We ran ωB97X-D3(BJ) on the transition state of the gas-phase protolysis ScCl3 + CH3C(O)OH → Sc(CH3C(O)O)Cl2 + HCl (singlet path) and found that its distance between the Sc and Cl atoms of the bond being broken is 2.56 Å, its MBO(Sc–Cl) for the breaking bond is 0.49, its distance between the H and O atoms of the bond being broken is 1.46 Å, its MBO(H–O) for the breaking bond is 0.16, its interatomic distance R(Sc-O) of the incipient bond is 2.07 Å and its Mayer bond order between the bond-forming Sc and O atoms is 0.84.